Calculated properties

| Compound | Symmetry | Method | Remark | Formation energy [eV/atom] | observed |
|---|---|---|---|---|---|
| orthorhombic Dy2MnO7Sb | Imma | PBE+U | - | -3.0 | - |
| Laves phase Bi2K | - | DFT-PBE | - | -0.3 | - |
| tetragonal cobalt disilicide | I4/mmm | DFT-PBEsol | - | -0.2 | CoSi2 (Fm-3m): formation enthalpy -24.6 kcal/mol (298 K) |
| Al4As3Sb | Cm | SCAN | doubtful: it includes the strain energy of another functional's geometry | -0.5 | - |
| cubic CrF6LiNa2 | Fm-3m | PBE+U | - | -3.1 | - |
| orthorhombic FeNiPdPt | Pmmm | DFT-PBE | doubtful: it includes the strain energy of another functional's geometry | -0.1 | - |
| tetragonal CdMgO4Sn2 | P4mm | rev-vdW-DF2 | - | -1.6 | - |
| orthorhombic strontium titanium oxide | Amm2 | MACE-MPA-0 (machine-learned potential) | - | -3.3 | SrTiO3 (perovskite, Pm-3m): formation enthalpy -397 kcal/mol, or -3.44 eV/atom (298 K) |
| tetragonal AgMo3 | P4/mmm | DFT-PBEsol | - | 0.4 | - |
| Ge2SbInS5 | P3m1 | r²SCAN+rVV10 | - | -0.4 | - |
| cubic yttrium monosilicide | Fm-3m | DFT (r2SCAN) | doubtful: it includes the strain energy of another functional's geometry | -0.5 | YSi (Cmcm): formation enthalpy -135 kJ/mol, or -0.698 eV/atom (298 K) |
| tetragonal HfO6Pb2Ti | P4/mmm | DFT-PBEsol | - | -2.5 | - |
| cubic lead zirconium oxide | - | DFT (r2SCAN) | - | -2.7 | - |
| tetragonal Ag3Au2Pd3 | P4mm | DFT-PBEsol | - | -0.1 | - |
| rhombohedral CdNa2O6Se2 | R-3m | DFT (LDA) | - | -1.4 | - |
| Sc3CoC4 | Immm | DFT-PBEsol | doubtful: it includes the strain energy of another functional's geometry | -0.5 | - |
| orthorhombic Al6Cu5Rh | Pmmm | rev-vdW-DF2 | doubtful: it includes the strain energy of another functional's geometry | -0.3 | - |
| Zr4TiO10 | Immm | SevenNet-l3i5 (machine-learned potential) | - | -3.2 | - |
| monoclinic NbO10P2Ta | Pm | DFT (r2SCAN) | - | -2.2 | - |
| tetragonal HfO6Sr2Zr | P4/mcc | PW91 | doubtful: it includes the strain energy of another functional's geometry | -3.4 | - |
| orthorhombic AgAuS | Cmcm | DFT (LDA) | - | 0.0 | - |
| orthorhombic Al8Cu2Ni5Rh | Cmmm | PET-OMat-S (machine-learned potential) | - | -0.6 | - |
| rhombohedral Al4Ni3Pt | R3 | DFT (r2SCAN) | doubtful: it includes the strain energy of another functional's geometry | -0.7 | - |
| monoclinic Al2B6Mn | C2/m | DFT-PBE | doubtful: it includes the strain energy of another functional's geometry | -0.1 | - |